Computed values

Crystal; Space group; System; Theory; Remark; Result
hydroxyl-terminated monoclinic HfO2(-111) with 2.3 terminal and 2.3 bridged OH per nm²; -; band of the Hf-O stretch of O bonded to two Hf (one mode per cell) at the reacting site after the step O-H* + O-HfCl3* → (O)2HfCl2* + HCl (earlier: HfCl4 binds at O-H and loses Cl as HCl), computational cell 1.3 nm² in area; r²SCAN+rVV10; the product may have lower forms; "mean length of the stretching bonds 2.028 Å; Cartesian force constant between the bond's two atoms (along the bond) 11.0 eV/Å²"
α-quartz silica; P3_221; B interstitial, net spin moment: 1 μB for charge +2, 0 μB for charge +1, metastable defect configuration for charge +2; HISS; "one charge is never the lowest (negative U); such values missed their lab check"; emission width at 0 K (electron capture at charge +2) 0.80 eV
HfZrO4; Pc; Ti on Hf's site next to interstitial H, polar orthorhombic phase, Hf and Zr in alternate (001) planes, charge 0, spin 1/2, about C1 symmetry, nucleus: Zr with 7 O at 2.04 to 2.26 Å, 3.33 Å from the atom with the most spin; HSE; "hardly checked against measurements for such a metal; the isotropic part lacks core polarization"; axial ⁹¹Zr hyperfine coupling b (A∥ = a + 2b) 0.20 MHz
monoclinic zirconia; -; Sc incorporated on the Zr sublattice paired with F incorporated on the O sublattice, charge +1, spin 1/2, on the O site with 3 Zr at a mean 2.09 Å, about C1 symmetry, nucleus: O with 1 Sc at 2.16 Å and 2 Zr at 2.19 to 2.26 Å, with the most spin; r²SCAN on HSE06 geometries; in a test radical the isotropic part was over 25% off the all-electron value; "isotropic ¹⁷O hyperfine coupling a -81.7 MHz; axial ¹⁷O hyperfine coupling b (A∥ = a + 2b) -106 MHz"
oxygen-deficient ferroelectric o-phase ZrO2 (Pca2_1), uncompensated, O-site vacancy fraction 1.56%; -; (111) film at +2% biaxial strain, Zr32O63 cell, lowest unconstrained path found for polarization reversal in 32 formula units; r²SCAN+rVV10; "not checked against measurements; the saddle is unconfirmed; a path that begins at a vacancy wasn't tried"; switching barrier 16.9 meV per formula unit
V_O defect in the interface region of a-La2O3 on a-SiO2; -; 6.1 Å into the amorphous La2O3 from interface 1, total charge +2, reaction: H in the O vacancy + H on a nearby anion → the vacancy + H2; r²SCAN + harmonic transition-state theory; "one path at one site in one model; only H's modes are counted, with one too many at the saddle; no tunnelling; not checked against measurements"; "kinetic isotope effect on the forward rate, hydrogen over deuterium (at 125 °C) 1.1; kinetic isotope effect on the forward rate, hydrogen over deuterium (at 400 °C) 1.0"
amorphous phase of In-Ga-Zn-O with 2:1:3 cation stoichiometry; -; "O atom (bonded to 2 In, 1 Ga and 1 Zn; 2.83 Å from the defect) at interstitial H (charge +1; as a hydroxyl; nearest metals Ga at 2.5 Å, In at 2.5 Å, Ga at 2.8 Å, Zn at 2.9 Å and In at 2.9 Å)"; LAK on r²SCAN geometries; "such values missed their lab check; a learned potential made the glass; the sign means little, as η is near 1"; quadrupole coupling C_Q of ¹⁷O 2.68 MHz
OsAl; Pm-3m; isolated 0.64 nm thick (110) slab, 3-atomic-layer film with current flowing along [001] at 300 K; r²SCAN; not checked against measurements; "ballistic conductance per width 10.1 G₀/nm; ballistic conductance per cross-sectional area 1.23 ×10¹⁵ S/m²; ratio to the bulk's ballistic conductance per area 0.977; ratio to the bulk's conductivity (at the same constant relaxation time) 0.570"
acid dissociation [Zr(HPO4)(H2PO4)(OH)(H2O)4] ⇌ [Zr(HPO4)2(OH)(H2O)2]⁻ + H⁺ + 2 H2O in water; -; ligand, in any protonation state: phosphate; ωB97M-V/SMD//B3LYP-D4 with no outer waters and a literature proton hydration energy; "this method missed its lab check; the method's mean absolute error on like measurements is 4.1 log units"; "pKa at 25 °C -2.2; standard Gibbs energy of reaction at 25 °C -12.7 kJ/mol"
4H-silicon carbide; -; S incorporated on the C sublattice paired with Ge incorporated on the Si sublattice, hh configuration (C at an h site, Si at an h site), magnetic moment 1 μB in charge state +1 and 0 μB in charge state 0; DD-r²SCAN + one-dimensional multiphonon theory with HSE06 coupling; "the pair isn't bound at some charges; near or past the s-wave limit, so it only shows fast capture; such values missed their lab check badly, and real capture can be far faster"; direct multiphonon capture cross-section at 300 K (electron capture at charge +1) 1.7e-13 cm²
pristine Cu(100); -; "C atom (bonded to H, 2 C and Ru; one of 4 alike) of intact adsorbed Ru(EtCp)2, at a coverage of 0.99/nm²"; r²SCAN on r²SCAN+rVV10 geometries; "partly dissociated, with a bond stretched by over 18%; a charge-transfer final state, so the main line may lie higher"; "Bader charge of C (with the core hole, counting its charge) -1.25 e; adsorbate's gain of Bader electrons with the core hole (which overstates the charge transfer) 0.89"
isolated H adatom on the bare InAs(110) surface; -; -; transition-state theory on r²SCAN+rVV10; "this method missed its lab check on barriers; the search for paths was incomplete; the program warned about an electronic state"; "rate per path of hopping in the second easiest direction (25 °C) 6.4e-06 s⁻¹; rate per path of hopping in the second easiest direction (100 °C) 0.032 s⁻¹; rate per path of hopping in the second easiest direction (250 °C) 580 s⁻¹; rate per path of hopping in the second easiest direction (400 °C) 140000 s⁻¹"
aqueous oxidation of the Si-Sb bond of SiH2(OH)-SbH2 (a cluster model of antimony-doped silicon) by peracetic acid with HF; -; 3 extra explicit H2O, preassociated etchant at 1 mol/L, concerted oxidation; LC-ωPBE-D3(BJ)/SMD//B3LYP-D4; this method missed its lab check; "Gibbs energy barrier at 25 °C (largest rise from the reactants or any minimum reached first) 73.2 kJ/mol; log10 of the Eyring rate per bond in s⁻¹ (25 °C, 1 mol/L of preassociated etchant) 0.0"
the reaction Hhfac* → hfac* + H* on Al/Cu-terminated η2-CuAl(001) (axes b < c < a); -; Hhfac: hexafluoroacetylacetone (enol), hfac: hexafluoroacetylacetonate; RPBE//rev-vdW-DF2; not checked against measurements; reaction energy (each species adsorbed separately) -0.30 eV
wurtzite gallium nitride; -; Be interstitial paired with Fe incorporated on the Ga sublattice, charge +2, Cs symmetry, local vibrational mode: the 3rd highest of 5, in a phonon gap; PBEsol at r²SCAN's lattice; its lab check passed, but had no case like this; harmonic wavenumber 467 cm-1
Ge-doped InGaZnO4 (R3m, 11.1% of Zn sites substituted, 1.4×10²¹ cm⁻³); -; crystalline, Ga and Zn in distinct layers, ordered neutral dopants, lattice constants fixed at pristine r2SCAN values, dopant site symmetry m, SOC neglected; HSE06 on r²SCAN geometries; this method missed its lab check; "Fermi level above the valence band edge 4.716 eV; rise of the absorption edge 1.728 eV; optical effective mass of the electrons 0.568 m_e; unscreened plasma energy 2.57 eV"
SiMe3(NMe2) adsorbed on hydroxylated tetragonal SrTiO3(001), SrO-ended, with 3.3 OH that bridge two Sr and 3.3 lattice OH per nm²; -; non-dissociative adsorption, θ = 0.83 nm⁻²; r²SCAN+rVV10; "the real surface's reconstruction is left out; the surface is metastable, as it has a lower form; a bond of the surface opens"; "deformation energy of the surface 0.21 eV; deformation energy of the adsorbate 0.17 eV; interaction energy of the deformed adsorbate and surface -1.27 eV; nonlocal dispersion term of the adsorption energy -0.54 eV"
corundum (alumina); -; La incorporated on the Al sublattice paired with C incorporated on the O sublattice, charge +1, spin 1/2, about C1 symmetry, nucleus: C with 1 O at 1.45 Å, 3 Al at 1.94 to 2.26 Å and 1 La at 2.38 Å, part of the defect and with the most spin; r²SCAN on HSE06 geometries; this charge is never the stable one; net spin on the atom (in its Voronoi cell) 0.593 electrons
NH adsorbed on Ir(100); -; -; rev-vdW-DF2; -; "shortest bond from adsorbate N to surface Ir 2.18 Å; N-H bond length within the adsorbate 1.03 Å"
the aqueous cleavage of the Hf-N bond of Hf(OH)3-NH2 (a cluster model of the oxidised surface of a nitride of Hf) by water; -; 3 further explicit waters, in pure water, hydrolysis; PBE0-D3(BJ)/SMD//B3LYP-D4; "this method missed its lab check; the metal has fewer neighbors than in many solids, so may react far more easily than its film; the metal may hold too few waters; ωB97M-V's barriers on metals are below measured ones"; "Gibbs energy barrier at 25 °C (largest rise from the reactants or any minimum reached first) 53.3 kJ/mol; log10 of the Eyring rate per bond in s⁻¹ (25 °C, in pure water) 3.5"
pristine Mo(110); -; intact adsorbed SiMeCl3, at a coverage of 0.89/nm²; r²SCAN on r²SCAN+rVV10 geometries; at best metastable, as a reacted form is lower; work function with the adsorbate 3.84 eV
amorphous Si36O75H6 cell representing SiO2 with one OH per six silicon atoms; -; reaction Si-O + H2S → Si-SH + H-O of one molecule with one Si-O bond, one representative site, d(Si–O) = 1.61 Å, ∠Si–O–Si = 150°, attacked Si bound to 4 O, leaving O to 2 Si; PBE0-D3(BJ) on r²SCAN+rVV10 geometries; "barely checked against measurements; the glass is a bond-switching model; probably about 0.2 eV too low, to judge by coupled cluster on molecules"; "transition-state energy (relative to the free gas and the empty glass) 2.13 eV; activation barrier (from the molecule's lowest state beside the bond) 2.61 eV"
bare β-Mo2N(001); -; ordered monolayer of the thiol C12H26S (R-SH → RS* + ½ H2, R = dodecyl), packing density 3.69 molecules/nm², 2 per supercell; rev-vdW-DF2; "this kind of calculation missed its lab check; r2SCAN+rVV10's magnetism here may be an artefact; such changes were mostly too negative"; change in work function on coating -0.89 eV
wurtzite aluminum nitride; -; N vacancy paired with Ge incorporated on the Al sublattice, charge +1, spin 1/2, about Cs symmetry, nucleus: Al with 4 N at 1.88 to 1.90 Å, 6.17 Å from the atom with the most spin, mean of 2 alike; r²SCAN on HSE06 geometries; the isotropic part lacks core polarization; "isotropic ²⁷Al hyperfine coupling a 12.9 MHz; axial ²⁷Al hyperfine coupling b (A∥ = a + 2b) 1.37 MHz"
zircon (ZrSiO4); -; Al incorporated on the Si sublattice paired with Al incorporated on the Si sublattice, charge -1, spin 1/2, about Cs symmetry, nucleus: O with 1 Al at 1.81 Å and 2 Zr at 2.22 to 2.34 Å, with the most spin; DD-PBE0 on HSE06 geometries; this charge is never the stable one; "isotropic ¹⁷O hyperfine coupling a -46.8 MHz; axial ¹⁷O hyperfine coupling b (A∥ = a + 2b) -124 MHz; quadrupole coupling eQVzz/h of ¹⁷O -14.5 MHz; net spin on the atom (in its Voronoi cell) 0.838 electrons"
clean β-Ga2O3(010) surface; -; "band of the torsion of CH3 bonded to Si (mixed with the rock of CH3 bonded to Si; one mode per cell) at the reacting site after the step SiMe3(NMe2) → SiMe3* + NMe2*, computational cell 1.4 nm² in area"; GGA-PBEsol; "not checked against measurements; the product may have lower forms; less sure, as it couples to atoms that were held; rough, from few k-points"; infrared intensity (per cell, summed over both in-plane directions) 9.6 km/mol
pristine Rh(111); -; "Cl atom (bonded to Mo, and to Rh of the surface; one of 2 alike) of intact adsorbed MoCl5, at a coverage of 1.01/nm²"; r²SCAN+rVV10; includes a rearrangement of the slab; "bond length Cl-Mo 2.40 Å; bond length Cl-Rh (to the surface) 2.36 Å; height above the adsorbate-free surface's top heavy atom 2.5 Å"
cluster of 5 Co atoms on Si(111) with each top Si atom bonded to one CH3; -; minimum-energy piled-up or vertical arrangement; r²SCAN+rVV10; "may include a change of the surface itself; an atom lies within the surface; the lowest form lies wholly beneath the top layer"; "shortest distance to a surface Si atom 2.23 Å; net Hirshfeld spin moment on the cluster 4.1 μB; adhesion energy against the free cluster frozen in this shape (positive if bound) 13.91 eV"
Ni(cyclo[C(CHCH3)CHCHCHCH])(EtCp) adsorbed on Ni/Si-terminated NiSi(010) (axes b < a < c); -; -; optB88-vdW//rev-vdW-DF2; "the same calculation in rev-vdW-DF2 missed its lab check; an adsorbate's ring lies on the surface, and has nearly left its metal"; formation energy (against Ni(s), CH4(g) and H2(g)) 11.79 eV
In-Ga-O in the amorphous phase (In:Ga at. ratio 1:2); -; "Ga atom (neighbours O at 1.85, 1.90, 2.04, 2.30 and 2.32 Å; H at 1.62 Å; nearest metal In at 2.96 Å; 1.62 Å from the defect) at interstitial H (charge -1; as H on metal; nearest metals Ga at 1.6 Å, In at 2.1 Å, Ga at 2.8 Å, Ga at 2.8 Å and Ga at 2.8 Å)"; r²SCAN; "such values missed their lab check; a learned potential made the glass; usually not the lowest form at this charge"; "quadrupole coupling C_Q of ⁷¹Ga -32.0 MHz; field-gradient asymmetry η 0.66"
clean rutile SnO2(110) slab; -; ordered monolayer of the alcohol C12H26O (R-OH → RO* + H*, R = dodecyl, H* on a surface anion); optB88-vdW on rev-vdW-DF2 geometries; "not checked against measurements; sensitive to the slab's thickness; a small difference, which magnifies errors"; reaction energy per added molecule (on going from 2.33 to 3.11 per nm², negative if favourable) -2.7 eV
diamond-cubic germanium; Fd-3m; H interstitial paired with Sn on a lattice site, at the measured lattice, charge 0, spin 1/2, about C3v symmetry, nucleus: Sn with 4 Ge at 2.60 to 2.84 Å, part of the defect and with the most spin; r²SCAN on HSE06 geometries; "this charge is never the stable one; sensitive to the k-mesh"; net spin on the atom (in its Voronoi cell) 0.263 electrons